1. single-layer AgSbP2S6 with the CuInP2S6 structure, optimized after seeding polar displacements: r2SCAN+rVV10 (remark: it has no polar well) lattice constant a 6.310 Å
2. GaN(10-10) passivated by one OH on each outermost Ga and one H on each outermost N, with 2.0 HF per nm² adsorbed, reaction HF(g) → HF(surface, split or whole), periodic surface cell, 0.99 nm² in area: r2SCAN+rVV10 (remark: not checked against measurements; a rebuilt layer, which a real surface needn't reach) mean energy of reaction for building up this coverage from zero -1.15 eV, average reaction energy from 1.0 per nm² to this coverage -1.10 eV